DFT results

cleavage of the Si–O bond of Si(OH)F2-OH by F⁻ in water, plus 3 explicit H2O, etchant conc. 1 M, proceeding associatively
functional: LC-ωPBE-D3(BJ)/SMD//B3LYP-D4
remark: this method missed its lab check
Gibbs energy of activation at 25 °C taken as the largest increase from the reactants or any preceding minimum: 78.7 kJ mol⁻¹
log₁₀(k_TST/s⁻¹) per bond (25 °C, [etchant] = 1 M): -1.0

aqueous WO2(OH)-OWO2OH + HF2⁻ reaction (W–O cleavage, WO3 cluster model), explicit solvation by 6 further H2O, 1 mol dm⁻³ etchant, mechanism in which the metal first coordinates the new ligand
functional: ωB97M-V/SMD//B3LYP-D4
remark: this method missed its lab check; the metal has fewer neighbors than in many solids, so may react far more easily than its film; the metal may hold too few waters; ωB97M-V's barriers on metals are below measured ones; forms with a further bridge, which can be much lower, were left out
Gibbs energy of activation at 25 °C taken as the largest increase from the reactants or any preceding minimum: 49.1 kJ mol⁻¹
log₁₀(k_TST/s⁻¹) per bond (25 °C, [etchant] = 1 M): 4.2

bond-cleaving attack of HF, accompanied by HCl, on the Si–N bond of the Si3N4 cluster model Si(NH2)(OH)2-NH2 in water, associative mechanism, 3 additional explicit waters, preformed etchant complex at 1 mol/L
functional: PBE0-D3(BJ)/SMD//B3LYP-D4
remark: this method missed its lab check; ωB97M-V's Si-N barriers are far below those from measured etch rates
Gibbs energy of activation at 25 °C taken as the largest increase from the reactants or any preceding minimum: 41.0 kJ mol⁻¹
log10 of the Eyring rate constant per bond (s⁻¹) at 25 °C and 1 M preassociated etchant: 5.6

acid hydrolysis of the Si–Ge bond in the SiGe cluster model SiH2(OH)-GeH3 by aqueous H3O⁺, 1 M etchant, +3 explicit H2O, direct reaction, no adduct formed
functional: r2SCAN-D4/SMD//B3LYP-D4
remark: this method missed its lab check; probably too high, as the hydronium must stay beside the bond; ωB97M-V's barriers for Ge and SiGe are far above those from measured etch rates
Gibbs energy of activation at 25 °C taken as the largest increase from the reactants or any preceding minimum: 126.3 kJ mol⁻¹
log₁₀(k_TST/s⁻¹) per bond (25 °C, [etchant] = 1 M): -9.3